Ba3(O2)4 in Pmmm by r2SCAN -> bulk modulus 39 GPa
Al2Ga8Mg3P16Sn3 in P23 by r2SCAN -> bulk modulus 77 GPa
GdH3LuO3Sc in Imm2 by HSE06 -> theoretical band gap 4.29 eV
thallium(I) orthovanadate (Tl3VO4) in Imm2 by r2SCAN -> volume 19.7 Å³ per atom
B2O4Ra in R-3c by r2SCAN+rVV10 -> volume 14.8 Å³ per atom
AcAlF6 in R-3 by r2SCAN -> shear modulus 52 GPa, Young's modulus 128 GPa
CuLa8Ni2Ru (010) surface in Pm by r2SCAN (remark: on the La4NiRu side of (010), C next to La, H to La and Ni) -> barrier to splitting gaseous CH4 in r2SCAN 0.70 eV, barrier to splitting adsorbed CH4 in r2SCAN 0.82 eV, transition-state energy for splitting CH4 in r2SCAN 0.70 eV, energy of CH4's fragments side by side in r2SCAN -0.78 eV
C14Sc9V6 in C2/m by r2SCAN -> shear modulus 132 GPa, Young's modulus 321 GPa
Ge4H3La3Mg2Sc2Sr in P4/nmm by r2SCAN -> shear modulus 46 GPa, Young's modulus 111 GPa
B6Ta5 in Cmmm, dilute Cu impurity by r2SCAN -> heat of solution of Cu 1.47 eV, heat of solution of Cu at saturation 1.47 eV, change of volume by one atom of Cu 7.5 Å³, excess of the heat at saturation over that from the element 0.00 eV
Mg15O48RuTi16 in R3 by r2SCAN -> volume 10.2 Å³ per atom
HgN3Zr4 in P63/mmc by PBEsol -> density 8.84 g/cm³, energy above competing phases 6 meV/atom, states at Fermi level 0.40 per eV per atom
Ca4NiO6 (01-12) surface in R-3c, no spin by r2SCAN -> surface energy 1.41 J/m²
O13Sr4W3 in P-1 by a learned potential, on a structure that the potential relaxed and DFT didn't -> volume by a learned potential, on a structure that it relaxed and DFT didn't 15.24 Å³ per atom, formation energy by a learned potential, on a structure that it relaxed and DFT didn't -2.856 eV per atom, energy above rivals by a learned potential, on a structure that it relaxed and DFT didn't 55 meV per atom
MoN8Ti7 in Immm by r2SCAN -> volume 9.6 Å³ per atom
Cs3YRu4Si2P2 in P4/nmm by r2SCAN+rVV10 -> magnetic moment 0.00 μB per atom
molybdenum disulfide (MoS2) in P63/mmc by HSE06+D3 -> theoretical least direct gap 2.27 eV, density 5.33 g/cm³, energy above competing phases -258 meV/atom; vs experiment: density 4.998 g/cm³ (2H1, calculated from cell data, X-ray)
HLiO4SiZn in P21 by r2SCAN+D4 -> formation energy -2.21 eV per atom
FeInPd3 in Cmmm by r2SCAN -> density 10.48 g/cm³, energy above competing phases 37 meV/atom, cohesive energy 4.23 eV/atom, states at Fermi level 0.36 per eV per atom
O6Ra2TeZn in Fm-3m by HSE06 -> magnetic moment 0.00 μB per atom
Al2MgSe4 in R-3m by r2SCANh -> volume 24.6 Å³ per atom
Cd14TiTe16 in P-42m by r2SCAN+rVV10 -> density 5.64 g/cm³, energy above competing phases 72 meV/atom, cohesive energy 2.53 eV/atom
ordered Ge0.25Si0.75C in I-42m by r2SCAN -> magnetic moment 0.00 μB per atom
BC14Ga13V42 in Amm2, no spin by r2SCAN -> volume 11.8 Å³ per atom